formula & space group & case & functional & remark & result \\
\hline
intermetallic AgCuSn & I4mm, tetragonal & - & r2SCAN & doubtful & mean Fermi velocity ⟨v$_F$⟩ 10.88 10⁵ m/s \\
ordered Ba$_{0.75}$Ca$_{0.25}$ & Fm$\bar{3}$m, cubic & same cell size and shape as Ba$_3$Sr & AM05 & doubtful & mean Fermi velocity ⟨v$_F$⟩ 1.921 10⁵ m/s \\
intermetallic TiTaWRh & F$\bar{4}$3m, cubic & - & MVS & - & mean Fermi velocity ⟨v$_F$⟩ 3.659 10⁵ m/s \\
intermetallic SrHfAu$_2$ & P4/mmm, tetragonal & same cell size and shape as SrHfPd$_2$ & r²SCAN+rVV10 & doubtful & mean Fermi velocity ⟨v$_F$⟩ 4.316 10⁵ m/s \\
titanium trialuminide & Pmmm, orthorhombic & - & WC & doubtful & mean Fermi velocity ⟨v$_F$⟩ 3.773 10⁵ m/s \\
intermetallic Ca$_3$Ag & P$\bar{6}$m2, hexagonal & - & LDA (VWN) & doubtful & mean Fermi velocity ⟨v$_F$⟩ 3.294 10⁵ m/s \\
intermetallic CaSn$_2$Bi & P4/mmm, tetragonal & - & HSE06 & doubtful & mean Fermi velocity ⟨v$_F$⟩ 7.024 10⁵ m/s \\
yttrium ruthenium telluride (Y$_2$RuTe) & R$\bar{3}$m, rhombohedral & - & LDA & doubtful & mean Fermi velocity ⟨v$_F$⟩ 2.296 10⁵ m/s \\
nickel trialuminide & Pmmm, orthorhombic & - & r2SCAN & doubtful & mean Fermi velocity ⟨v$_F$⟩ 7.355 10⁵ m/s \\
intermetallic Pt$_2$CdGa & P4/mmm, tetragonal & - & mBEEF & doubtful & mean Fermi velocity ⟨v$_F$⟩ 7.931 10⁵ m/s \\
intermetallic NiCu$_2$Zn & P4/mmm, tetragonal & - & LAK & doubtful & mean Fermi velocity ⟨v$_F$⟩ 6.686 10⁵ m/s \\
intermetallic Ca$_2$AgIn & P4/mmm, tetragonal & - & OFR2 & doubtful & mean Fermi velocity ⟨v$_F$⟩ 4.869 10⁵ m/s \\
ordered In$_{0.5}$Ga$_{0.5}$ & P4/mmm, tetragonal & same cell size and shape as InSn & HSE06 & doubtful & mean Fermi velocity ⟨v$_F$⟩ 14.87 10⁵ m/s \\
intermetallic CaAg$_2$In & Fm$\bar{3}$m, cubic & same cell size and shape as YAg$_2$In & LDA (VWN) & doubtful & mean Fermi velocity ⟨v$_F$⟩ 8.082 10⁵ m/s \\
AuCu3-type lanthanum tristannide & - & - & SG4 & - & mean Fermi velocity ⟨v$_F$⟩ 6.388 10⁵ m/s \\
intermetallic RuCuGa$_2$ & P4/mmm, tetragonal & - & vdW-DF2 & doubtful & mean Fermi velocity ⟨v$_F$⟩ 5.185 10⁵ m/s \\
intermetallic Ba$_3$Y & P$\bar{6}$m2, hexagonal & - & r2SCAN & doubtful & mean Fermi velocity ⟨v$_F$⟩ 1.671 10⁵ m/s \\
intermetallic Ag$_3$Sn & Pmm2, orthorhombic & - & WC & doubtful & mean Fermi velocity ⟨v$_F$⟩ 9.504 10⁵ m/s \\
hexagonal close-packed metallic rhodium & - & P = 8 GPa & PBEsol+SOC & doubtful & mean Fermi velocity ⟨v$_F$⟩ 3.902 10⁵ m/s \\
intermetallic Ba$_2$SrNa & F$\bar{4}$3m, cubic & - & LAK & doubtful & mean Fermi velocity ⟨v$_F$⟩ 2.522 10⁵ m/s \\
hcp cadmium metal & - & - & optPBE-vdW & doubtful & mean Fermi velocity ⟨v$_F$⟩ 11.22 10⁵ m/s \\
W3Mn & Fm-3m & - & OFR2 & doubtful & mean Fermi velocity ⟨v$_F$⟩ 3.416 10⁵ m/s \\
intermetallic Sc$_2$AuIn & P4/mmm, tetragonal & P = 1 GPa & BLYP & doubtful & mean Fermi velocity ⟨v$_F$⟩ 3.145 10⁵ m/s \\
intermetallic BaLa$_2$Cd & P4mm, tetragonal & - & optPBE-vdW & doubtful & mean Fermi velocity ⟨v$_F$⟩ 2.607 10⁵ m/s \\
intermetallic RuCuAl$_2$ & R3m, rhombohedral & same cell size and shape as AgCuAl$_2$ & HSE06 & doubtful & mean Fermi velocity ⟨v$_F$⟩ 7.602 10⁵ m/s \\
intermetallic LaEr$_2$Ga & P4/mmm, tetragonal & - & r2SCAN & - & mean Fermi velocity ⟨v$_F$⟩ 1.571 10⁵ m/s; spin polarization ratio near the Fermi energy -57.51 %; maximum site-projected spin moment 2.828 μ_B \\
tin ditelluride & P$\bar{3}$m1, trigonal & - & LDA & doubtful & mean Fermi velocity ⟨v$_F$⟩ 9.161 10⁵ m/s \\
AuInGa2 & P4/mmm & - & rSCAN & doubtful & mean Fermi velocity ⟨v$_F$⟩ 9.937 10⁵ m/s \\
BaSrPdSi & R3m & - & r²SCAN+SOC & doubtful & mean Fermi velocity ⟨v$_F$⟩ 2.950 10⁵ m/s \\
intermetallic Ag$_3$Al & Pmm2, orthorhombic & same cell size and shape as Ag$_3$In & LDA & doubtful: the cells may differ in a second way, such as a distortion that only some of them made, so their differences needn't come from the stated change & mean Fermi velocity ⟨v$_F$⟩ 9.401 10⁵ m/s \\
AuZn2Ga & P4/mmm & - & r2SCAN & doubtful & mean Fermi velocity ⟨v$_F$⟩ 9.962 10⁵ m/s \\
intermetallic Cu$_2$PtNi & Pmmm, orthorhombic & - & PBEsol & - & mean Fermi velocity ⟨v$_F$⟩ 2.533 10⁵ m/s; VRH shear modulus G 64.98 GPa; VRH Young's modulus 176.6 GPa; ν$_{VRH}$ 0.359; speed of sound (longitudinal, polycrystalline) 4.758 km s⁻¹; S-wave velocity of the polycrystalline material 2.233 km s⁻¹ \\